Calculated properties

formula, case, functional, remark, dissociation energy at 0 K [eV]
gas-phase dissociation CF3C≡CF → C3F3 + F, parent molecule: tetrafluoropropyne, PBE0-D3(BJ)//ωB97X-D3(BJ), not checked against measurements, 4.69
gas-phase dissociation SnCl3(NHMe) → SnCl3 + NHMe, -, r2SCAN-D4//ωB97X-D3(BJ), not checked against measurements, 2.44
gas-phase dissociation GeH3Me → GeH2Me + H, -, PBE0-D3(BJ)//ωB97X-D3(BJ), not checked against measurements, 3.47
gas-phase dissociation Mo(NtBu)(NMe2)2 → Mo(NMe2)2 + NtBu, -, PBE0-D3(BJ)//ωB97X-D3(BJ), not checked against measurements; a ground state's spin is unsure, 4.34
gas-phase dissociation TeH(SMe) → Te(SMe) + H, -, B2GP-PLYP-D3(BJ)//ωB97X-D3(BJ), not checked against measurements, 2.44
gas-phase dissociation Hf(NH2)2(NMe2) → Hf(NH2)2 + NMe2, -, PBE0-D3(BJ)//ωB97X-D3(BJ), not checked against measurements; the spin-orbit correction may lower a closed shell slightly too much, 3.85
gas-phase dissociation MoO(NMe2) → MoO + NMe2, -, B2GP-PLYP-D3(BJ)//ωB97X-D3(BJ), not checked against measurements, 3.78
gas-phase bond fission of TiF₃(NH₃) yielding TiF₂(NH₃) + F, -, r2SCAN-D4//ωB97X-D3(BJ), not checked against measurements, 6.13
the gas-phase dissociation WCl5(OH2) → WCl5 + H2O, -, B2GP-PLYP-D3(BJ)//ωB97X-D3(BJ), not checked against measurements, 0.62
gas-phase dissociation HfCl4(PMe3) → HfCl3(PMe3) + Cl, -, PBE0-D3(BJ)//ωB97X-D3(BJ), not checked against measurements, 5.02
the gas-phase dissociation HfCl2Br → HfCl2 + Br, -, CCSD(T)//ωB97X-D3(BJ), not checked against measurements; spin-contaminated, 4.41
gas-phase bond fission of MoH₂Cl yielding MoH₂ + Cl, -, B2GP-PLYP-D3(BJ)//ωB97X-D3(BJ), not checked against measurements, 3.97
the gas-phase dissociation Si(OH)3(OEt) → Si(OH)3 + OEt, -, CCSD(T)//ωB97X-D3(BJ), not checked against measurements; a structure keeps a stray imaginary mode, 5.40
gas-phase bond fission of POF₂ yielding POF + F, -, ωB97M-V//ωB97X-D3(BJ), not checked against measurements, 3.09
gas-phase dissociation IrCp(cod) → Ir(cod) + Cp, "cod: 1,5-cyclooctadiene", r2SCAN-D4//ωB97X-D3(BJ), not checked against measurements, 4.77
the gas-phase dissociation AlCl2(hfac) → AlCl2 + hfac, hfac: hexafluoroacetylacetonato, PBE0-D3(BJ)//ωB97X-D3(BJ), not checked against measurements, 5.75